At the r2SCAN meta-GGA level, ordered Ga0.2Al0.8P [I-4] (+1.6% isotropic strain within the (001) plane) shows a lowest optical phonon at the zone centre (negative if imaginary) of 148.8 cm⁻¹, a mean lattice thermal conductivity at 300 K of 41.70 W/(m K), a lattice thermal conductivity across the c axis at 300 K of 42.46 W/(m K), a lattice thermal conductivity along the c axis at 300 K of 40.17 W/(m K) and a mean lattice thermal conductivity at 300 K with a single isotope of each element of 42.64 W/(m K). According to HSE06 hybrid DFT, Cd3Hg2Te5 [I-4m2] has a calculated smallest direct gap of 0.784 eV. According to DFT (PBEsol), KMg2InSe2S2 [Fmm2] has a formation energy of -1.0 eV/atom. At the PBEsol+D3 level, SrMgZn2Ge2 [P-3m1] shows a density of states within about 0.2 eV of the Fermi level of 0.177 states/eV per atom. At the HSE06 hybrid DFT level, LaMn2Ge2N [Cmmm] (+1% isotropic strain within the (001) plane) (remark: doubtful: this method may have relaxed the cell to another structure than the given one) shows a volume of 17 Å³/atom. At the r2SCAN meta-GGA level, Zn5S3SeTe [R3m] (remark: without LO-TO splitting) shows a highest zone-center phonon of 334 cm-1. According to HSE06 hybrid DFT, the Ag-Cu-Au compound AgCuAu2 [Pmm2] (remark: doubtful: it includes the strain energy of another functional's geometry) has a formation energy of 0.0 eV/atom. According to DFT (PBEsol), CsRhSe2 (cesium rhodium selenide) [R3m] has a bulk modulus of 59 GPa.